amorphous HfO2 surface bearing 6.7 OH groups per nm², reaction Ru(acac)3 → Ru(acac)2* + acac* (Ru(acac)3 = tris(acetylacetonato)ruthenium), supercell area 2.39 nm², p_gas = 10 Pa / transition-state theory on r²SCAN+rVV10 (remark: this method missed its lab check on sticking probabilities; a higher saddle may lie on the way; a lower path may exist; one patch of a glass that a learned potential made; the product can fall back, so it assumes a further step that takes 1 s; the saddle covers only part of the step; with estimated vibrations) / log10 of the net turnover frequency in s⁻¹ at 150 °C, neglecting competing reactions -8.1 / log10 of the net turnover frequency in s⁻¹ at 250 °C, neglecting competing reactions -8.8 / log10 of the net turnover frequency in s⁻¹ at 350 °C, neglecting competing reactions -10.2 / log10 of the net turnover frequency in s⁻¹ at 450 °C, neglecting competing reactions -11.2